Simulation summary

At the r2SCAN with HSE06 band edges level, an arsenic vacancy defect in monoclinic Na3Cd2AsO6 (C2/m) shows a (2−/3−) defect level above the top of the valence band of 2.06 eV and a (2−/3−) defect level below the bottom of the conduction band of 0.90 eV.